Simulation summary

1. triclinic C₇H₉NO₆S [P1̄], P = 1.5 GPa: r2SCAN+D3(BJ) computed lowest direct bandgap 3.437 eV
2. hexagonal-diamond Ge: HSE06 hybrid DFT computed lowest direct bandgap 0.348 eV
3. Sc4In3N7 [I4/mmm], +1% biaxial strain in the (001) plane: rSCAN computed lowest direct bandgap 0.992 eV
4. rhombohedral Al₃Ga₂In₂P₇ [R3m]: DFT-LDA computed lowest direct bandgap 1.043 eV